With rev-vdW-DF2, we obtain for CuBiO$_2$ (P2$_1$/m, monoclinic) a formation energy of -0.99 eV/atom. With r2SCAN, we obtain for Sr2Ge2Bi (Cmmm) a formation energy of -0.70 eV/atom. With PBEsol, we obtain for Rh$_3$Ti$_2$Ca (P4/mmm, tetragonal) a formation energy of -0.68 eV/atom. Calculations on NiUB$_4$ (I4/mmm, tetragonal) with r2SCAN yield a formation energy of -0.53 eV/atom. Calculations on Ga$_4$InSb$_5$ (R3m, rhombohedral) with r2SCAN+rVV10 yield a formation energy of -0.19 eV/atom. Calculations on VGa$_7$La$_8$O$_{24}$ (P$\bar{1}$, triclinic) with HSE06 yield a formation energy of -2.85 eV/atom. With r2SCAN, we obtain for pyrochlore Mn$_2$Er$_2$O$_7$ a formation energy of -3.00 eV/atom. With r2SCAN+rVV10, we obtain for Sn$_2$AgCoSc$_2$ (P3m1, trigonal) a formation energy of -0.47 eV/atom.